DFT results

formula	system	method	remark	s-orbital spin population in the atom's PAW sphere [electrons]	p contribution to the atom's net spin in its projector augmented-wave (PAW) sphere [electrons]	on-site d spin population (PAW sphere) [electrons]
amorphous In-Ga-Zn-O (In:Ga:Zn = 3:2:1)	In atom (neighbours O at 2.08, 2.13, 2.21, 2.21 and 2.27 Å; nearest metal Zn at 3.30 Å; 5.21 Å from the defect) at an O vacancy holding two H (charge +1; as H2; the missing O was bonded to 2 In, 1 Ga and 1 Zn; nearest metals Ga at 2.0 Å, Zn at 2.6 Å, In at 2.8 Å, In at 3.1 Å and In at 3.6 Å)	DFT (r2SCAN)	a learned potential made the glass; it may ionize in a larger cell; this form is never the stable one in HSE06	0.015	0.006	0.001
underdense amorphous InGaZnO4 of density 5.53 g/cm³	In atom (neighbours O at 2.08, 2.09, 2.17, 2.18 and 2.23 Å; nearest metal Ga at 2.96 Å; 4.73 Å from the defect) at an O vacancy holding one H (charge 0; as H on metal; the missing O was bonded to 3 In and 1 Ga; nearest metals In at 1.9 Å, Zn at 2.1 Å, In at 2.3 Å, Ga at 3.0 Å and Ga at 3.5 Å)	HSE06 on r2SCAN geometries	a learned potential made the glass; this form is never the stable one in HSE06	0.004	0.001	0.000